Simulation summary

the reaction Ni(Me-amd)2(g) → Ni(s) + 2 CH3NCCH2(g) + 2 HCN(g) + 3 H2(g), Me-amd: N,N'-dimethylacetamidinate by r2SCAN+rVV10//rev-vdW-DF2 (remark: this method missed its lab check, putting depositions too far uphill) → electronic reaction energy ΔE_r 6.86 eV, reaction free energy at 200 °C with each gas at 1 bar 1.74 eV, reaction free energy at 300 °C with each gas at 1 bar 0.87 eV, reaction free energy at 400 °C with each gas at 1 bar -0.01 eV
CH3C(CH2)NCCH3 adsorbed on Si-terminated CoSi2(111) by rev-vdW-DF2 → shortest interfacial N–Si bond, adsorbate N to surface Si 1.83 Å, shortest interfacial C–Co bond, adsorbate C to surface Co 1.93 Å, maximum C-C bond length within the adsorbate 1.50 Å, longest intra-adsorbate C-N bond length 1.44 Å
Ge-substituted rutile TiO2 (1 Ge_Ti per 8-f.u. cell), (110) film at +2% biaxial strain, space group Cm, the ideal rutile cell's axes a ≤ b by DFT-PBEsol (remark: the same calculation in PBEsol on the r2SCAN+rVV10 structure missed its lab check; for one orientation of the dopants) → clamped-ion permittivity ε_∞,a 6.65, ε_∞ along b 6.65, electronic (ion-clamped) permittivity along c 7.96
the gas-phase dissociative electron attachment e⁻ + AlCl3(AsH3) → AlCl2(AsH3) + Cl⁻ by ωB97M-V//ωB97X-D3(BJ) (remark: not checked against measurements) → thermodynamic threshold (T = 0 K) 1.67 eV
Al2O3 in No. 167, corundum-type structure, in shear on (11-20) along [1-100], other stresses relaxed by DFT (r2SCAN) (remark: past the first instability in r2SCAN) → strain perpendicular to the slip plane at a shear strain of 17.5% 2.5 %, strain perpendicular to the slip plane at a shear strain of 19.2% 3.1 %, strain perpendicular to the slip plane at a shear strain of 21% 3.6 %
non-crystalline In–Ga–Zn oxide with [In]:[Ga]:[Zn] = 5:1:6, In atom (bonded to 5 O at 2.09 to 2.18 Å), defect-free, quenched sample 1 by DFT (r2SCAN) (remark: such values missed their lab check, which had only other elements; a learned potential made the glass) → ¹¹⁵In NQCC (C_Q) 120 MHz, EFG asymmetry parameter η 0.21
silanol-terminated SiO2(101) in the α-cristobalite structure, α_OH = 4.9 OH/nm² (single silanols only), reaction O-Hf(NEt2)3* + NH3 → O-Hf(NH2)(NEt2)2* + HNEt2 (co-reactant's ligand exchange; following O-H* + Hf(NEt2)4 → O-Hf(NEt2)3* + HNEt2; the grafted Hf is bonded to one O and one OH of the surface), 1.63 nm² cell by r2SCAN+rVV10 (remark: not checked against measurements) → energy of adsorption before reaction, with negative values for bound states -0.73 eV, ΔE_rxn from the separated reactants to the separated products 0.33 eV, energy of reaction from isolated reactants to isolated products, at the best site identified -0.03 eV, ΔE_rxn from the separated reactants to the adsorbed products, prior to desorption -0.12 eV, desorption energy E_des (gaseous product) 0.45 eV
NH2- and NH-covered beta-phase Si3N4(0001) (6.0 and 6.0 per nm², respectively), O atom (bonded to C; accepting an H bond from N, accepting an H bond from O) of intact adsorbed hexafluoroacetylacetone (enol), coverage 0.67 per nm² by r2SCAN ΔSCF on r2SCAN+rVV10 geometries (remark: not checked against measurements; at best metastable, as a reacted form is lower) → core-level O 1s binding-energy shift (relative to O bonded to C in gaseous Hhfac) -4.38 eV, initial-state part of the O 1s shift (relative to O bonded to C in gaseous Hhfac) -3.45 eV, final-state (screening) part of the O 1s shift (relative to O bonded to C in gaseous Hhfac) -0.93 eV
a free-standing (111) film of 5 cation layers cut from monoclinic (P21/c) Hf0.5Zr0.5O2, Hf and Zr in alternate planes, with 1 HF taken up on each face per 49 Å² cell by r2SCAN+rVV10 (remark: not checked against measurements; sensitive to the arrangement of H; the k-mesh can miss a band edge) → electron affinity E_vac − E_C (bulk E_C, avg. of both faces) 3.42 eV
elementary step CH2C* + * → CH2* + C* on Rh(111) by rev-vdW-DF2 (remark: not checked against measurements) → reaction energy relative to isolated adsorbed species, without coadsorbate interactions 0.47 eV
hydrogenated amorphous silicon carbonitride (SiCN:H) with 21% H (modelled as Si46N32C26H28), one CO2 molecule, at one cell's lowest site, centred 1.59 Å from the nearest atom of the undisturbed glass, closest contact O to H 1.94 Å by r2SCAN on r2SCAN+rVV10 geometries (remark: not checked against measurements; the glass is a bond-switching model; for the intact gas, which may also react with the glass) → solution energy E_sol (gas-phase reference, negative = bound) 0.86 eV
clean ruthenium (0001) surface, reaction Ru(EtCp)2 → C14H17Ru* + H* (by C-H scission; Ru(EtCp)2 = bis(ethylcyclopentadienyl)ruthenium) at a full inhibitor layer of hexanethiol (bound by HexSH → C6H13S* + ½ H2; 5.7 per nm²), 1.57 nm² cell, gas at 10 Pa by transition-state theory on r2SCAN+rVV10 (remark: not checked against measurements; a structure isn't fully relaxed; from a constrained structure, not a true saddle; the final products' energy is unknown; the inhibitors move aside, over an unknown barrier; with estimated vibrations) → log10 of the net turnover frequency in s⁻¹ at 150 °C, neglecting competing reactions -66.2, log10 of the net turnover frequency in s⁻¹ at 250 °C, neglecting competing reactions -53.8, log10 of the net turnover frequency in s⁻¹ at 350 °C, neglecting competing reactions -45.4